Calculated properties

oxygen on W(110), after 2 L of O2 at 600 K by PET-MAD (a learned potential) => adsorption energy of the last O atoms -4.90 eV, mean O adsorption energy -4.87 eV
oxygen on Rh(111), after 10 L of O2 at 450 K by PET-MAD (a learned potential) => adsorption energy of the last O atoms -2.03 eV, mean O adsorption energy -2.55 eV